Simulation summary

DFT (PBE) gives Pb3ZrTi2O9 (Pm, No. 6) (remark: doubtful) a conduction-band effective mass of 0.95 m₀.

DFT (PBEsol) predicts that Sn3Si7 (Imm2) (remark: doubtful: the gap is so narrow that the bands may be inverted) has a conduction-band effective mass of 0.26 m₀.

PBE+D3(BJ) gives ordered In0.6Al0.4Sb (C2, No. 5) a conduction-band effective mass of 0.02 m₀.

DFT (PBEsol) gives Al2SnO5 (Cmcm) (+0.8% biaxial strain in the (001) plane) a conduction-band effective mass of 0.37 m₀.

r2SCAN meta-GGA gives Tl2CsScF6 (I4/m, No. 87) (at 4 GPa) a conduction-band effective mass of 0.50 m₀.

LDA (VWN) gives zinc-blende SnC (F-43m) a conduction-band effective mass of 0.08 m₀.

DFT (PBEsol) predicts that orthorhombic WSnO4 (-1.2% biaxial strain in the (010) plane) has a conduction-band effective mass of 1.16 m₀.

GLLB-SC predicts that CaTiO3 (Pm-3m, No. 221) (on the lattice of PbTiO3) has a conduction-band effective mass of 0.78 m₀.

DFT (PBEsol) gives PbAl2ZrO6 (R32, No. 155) a conduction-band effective mass of 1.29 m₀.

DFT (PBEsol) predicts that B1 CsI (+1.5% biaxial strain in the (001) plane) has a conduction-band effective mass of 0.34 m₀. Experiment gives unstrained CsI (CsCl type, Pm-3m) an electron mass of 0.42 m_e (band mass, not polaron mass).

r2SCAN meta-GGA gives NaLaTi2O6 (Fm-3m) a conduction-band effective mass of 0.60 m₀.

DFT-LDA gives rock-salt CsF (Fm-3m) (at 1 GPa) a conduction-band effective mass of 1.13 m₀.

DFT (PBEsol) gives rock-salt CaS a conduction-band effective mass of 0.42 m₀.

r2SCAN+D3(BJ)-ATM gives ordered GaSe0.625S0.375 (P3m1, No. 156) a conduction-band effective mass of 0.23 m₀.

DFT (PBE) predicts that ordered LiTa0.5Nb0.5O3 (R-3, No. 148) has a conduction-band effective mass of 0.62 m₀.

DFT (PBE) gives LaSbAl2O6 (R32, No. 155) a conduction-band effective mass of 0.29 m₀.